Compound	Space group	Case	Functional	Remark	Result
tetragonal Sc₂NbZn	P4/mmm, #123	Ti incorporated on the Nb sublattice (Ti_Nb), site fraction 1/8	LDA	doubtful: the average over energy may be far from the value at the Fermi level itself, and can even change the other way	density of states N(E) averaged over approximately EF ± 0.4 eV 0.993 states/eV per atom
tetragonal Zr₂Pd₉Al	P4/mmm, #123	-	r2SCAN+SOC	-	density of states N(E) averaged over approximately EF ± 0.4 eV 0.304 states/eV per atom
hexagonal Ta₅BGe₃	P6₃/mcm, #193	neutral interstitial C atom (Cᵢ), supercell of 36 atoms	r2SCAN+rVV10+SOC	-	density of states N(E) averaged over approximately EF ± 0.4 eV 0.387 states/eV per atom
tetragonal SrPd₂ZnGa	I4̄m2, #119	neutral native Ga interstitial (Gaᵢ), supercell of 25 atoms	HSE06	-	density of states N(E) averaged over approximately EF ± 0.4 eV 0.366 states/eV per atom
Ca2IrCuN	P4/mmm	neutral Ir vacancy, 30-atom cell	BEEF-vdW	-	density of states N(E) averaged over approximately EF ± 0.4 eV 0.390 states/eV per atom
orthorhombic CrMo₂Co₅	Cmmm, #65	-	SCAN+rVV10	doubtful	density of states N(E) averaged over approximately EF ± 0.4 eV 0.660 states/eV per atom; spin polarization P close to the Fermi level 4.63 %; highest spin moment of any atom 1.638 μB
tetragonal SrZnSb₂	P4/nmm, #129	-	HSE06	doubtful	density of states N(E) averaged over approximately EF ± 0.4 eV 0.107 states/eV per atom
monoclinic ordered Ga₀.₅Al₀.₅As	Cm, #8	neutral Al monovacancy (V_Al), supercell of 40 atoms	PBEsol	-	density of states N(E) averaged over approximately EF ± 0.4 eV 0.425 states/eV per atom